First-principles data

- β-gallium sesquioxide, F_O-Li_Ga associate, charge +1, spin 1, on the Ga site with 4 O at a mean 1.84 Å and the O site with 3 Ga at a mean 1.91 Å, about Cs symmetry: HSE06 total spin-up minus spin-down population of the F atoms 0.00 electrons, total spin-up minus spin-down population of the Ga atoms -0.04 electrons, total spin-up minus spin-down population of the Li atoms -0.01 electrons, total spin-up minus spin-down population of the O atoms 2.04 electrons
- the aqueous cleavage of the Ge-O bond of Ge(OH)3-OSiH3 (a cluster model of SiGe's oxide) by HF, no further explicit waters, etchant at 1 mol/L, associative path: r²SCAN-D4/SMD//B3LYP-D4 (remark: this method missed its lab check) Gibbs free energy change from the separated reactants to the product complex at 25 °C -0.6 kJ mol⁻¹
- non-crystalline In-Zn oxide of metal composition In:Zn = 2:1, O atom (bonded to 2 In and 2 Zn; 3.13 Å from the defect) at an O vacancy holding one H (charge +1; as H on metal; the missing O was bonded to 3 In and 1 Zn; nearest metals In at 2.1 Å, Zn at 2.4 Å, In at 2.6 Å, In at 2.7 Å and In at 3.0 Å): r2SCAN (remark: not checked against measurements; a learned potential made the glass; includes a lasting rearrangement of the glass; without the cell's charged background, about 0.2 eV higher per unit of positive charge; with the core hole its sign may differ) O 1s binding energy shift in the initial-state approximation, relative to the O mean in the pristine film 0.24 eV, O 1s binding energy shift without final-state effects, relative to the same atom in the absence of the defect 0.03 eV
- gaseous ZnCl2(PMe3), name: dichloro(trimethylphosphine)zinc: G0W0@ωB97X-D3(BJ)//ωB97X-D3(BJ) (remark: not checked against measurements) ionization energy of occupied level 8, counted from the highest, degenerate levels grouped 14.9 eV, ionization energy of occupied level 9, counted from the highest, degenerate levels grouped 15.3 eV, ionization energy of occupied level 10, counted from the highest, degenerate levels grouped 16.0 eV, ionization energy of occupied level 11, counted from the highest, degenerate levels grouped 16.4 eV, ionization energy of occupied level 12, counted from the highest, degenerate levels grouped 17.0 eV, ionization energy of occupied level 13, counted from the highest, degenerate levels grouped 19.1 eV
- the aqueous oxidation of the Si-Ge bond of Si(GeH3)3-GeH3 (a cluster model of SiGe) by peracetic acid with HF, 3 further explicit waters, etchant at 1 mol/L, its parts already together, one-step oxidation: ωB97M-V/C-PCM//B3LYP-D4 (remark: this method missed its lab check; ωB97M-V's barriers for Ge and SiGe are far above those from measured etch rates) overall free-energy barrier ΔG‡ (25 °C, largest climb from the reactants or any earlier minimum) 129.3 kJ mol⁻¹, log10 of the Eyring rate constant per bond (s⁻¹) at 25 °C and 1 M preassociated etchant -9.9
- OH + H on Si(100)-(2×1), one each per dimer, OH same-side along the row, recoil ejection of Si from the surface, out-of-plane outward kick to Si, recoil energy 14.11 eV, surface bonds 4 Si-Si, 3.26 Å below the highest atom, 1.18 nm² cell, T 0 K, one MD run: r²SCAN molecular dynamics peak restoring force on Si 6.03 eV/Å, upward shift of the silicon atom where the force is largest 0.80 Å, zenith angle of the direction of travel as the ejected Si clears the surface 31 deg, E_kin,∥(Si) on clearing the surface 0.50 eV, instantaneous kinetic energy of the substrate atoms as the Si breaks clear 1.62 eV, largest substrate-atom displacement u_max at the instant the emitted Si gets clear 3.41 Å
- free-standing ZrO2 slab (parent phase: polar orthorhombic Pca21, orientation: (001), cation layers: 6), polar axis ∥ c, per 1×2 cell (53 Å²): 2 adsorbed OH⁻ (+P face), 2 adsorbed H⁺ (−P face), 1 Sn_Zr (outermost cation layer, −P face): r²SCAN+rVV10 (remark: not checked against measurements; sensitive to the arrangement of H; the k-mesh can miss a band edge) ionization potential E_vac − E_VBM at the positively polarized surface 6.81 eV, ionisation energy I of the surface with negative bound charge 5.90 eV, E_vac − E_CBM at the positive polar face 3.29 eV, P− surface electron affinity 2.38 eV, calculated energy gap (counting any surface states) 3.53 eV
- HCOOH* on Ru(0001) bearing 1.3 pre-adsorbed 1,3-cyclohexadiene (chd) molecules per nm², 1.59 nm² cell, chd: 1,3-cyclohexadiene: r²SCAN+rVV10//rev-vdW-DF2 (remark: the same calculation in rev-vdW-DF2 missed its lab check on clean surfaces; the search may have missed a lower arrangement of the layer; the clean surface's cell may differ in width) adsorption energy penalty vs. the clean surface (positive = weaker binding) 0.07 eV